First-principles data

Q: What does DFT-PBEsol give for a slab cut parallel to the (110) plane of NbMo intermetallic (about 9 Å thick, with Ta for the outermost Nb)?
A: The calculated electronic band gap is 0.00 eV.

Task: estimate the DFT-HSE06 result for the (100) surface of MgLaNO (space group Pca21) (8.5 Å film).
Answer: calculated electronic band gap 2.60 eV

Task: estimate the DFT-HSE06 result for La2ZnVO6 (space group R-3).
Answer: calculated electronic band gap 2.77 eV

Task: estimate the DFT-HSE06 result for a slab cut parallel to the (100) plane of V3Rh7 intermetallic (about 13 Å thick ({110} on the underlying cubic axes)).
Answer: calculated electronic band gap 0.00 eV

Q: What does HISS give for cesium silver copper oxide (Cs2AgCuO4) (space group Amm2, no. 38)?
A: The calculated electronic band gap is 3.67 eV.

Q: What does DFT-HSE06 give for Ir3Rh3Al2 intermetallic (space group Pmmm, no. 47)?
A: The calculated electronic band gap is 0.00 eV.

Task: estimate the DFT-HSE06 result for the (110) surface plane of Ti4Mo intermetallic (space group I4/m, no. 87) (10.1 Å film).
Answer: calculated electronic band gap 0.00 eV

Task: estimate the DFT-HSE06 result for CaTlTeI (space group R3m, no. 160).
Answer: calculated electronic band gap 2.65 eV

Task: estimate the DFT-HSE06 result for the (110) surface of Y2ZnAl (space group P4/mmm) (7.5 Å film).
Answer: calculated electronic band gap 0.00 eV

Task: estimate the DFT (LDA) result for a (010)-oriented ordered CdS0.25Se0.75 surface (space group C2/m, no. 12) (9.8 Å film).
Answer: calculated electronic band gap 0.00 eV

Q: What does DFT-PBEsol give for the (001) surface plane of iron nitride (Fe3N2) (space group Pnma, no. 62) (11.0 Å film)?
A: The calculated electronic band gap is 0.00 eV.

Q: What does DFT-PBEsol give for NbMo2Al8 intermetallic (space group C2/m, no. 12)?
A: The calculated electronic band gap is 0.00 eV.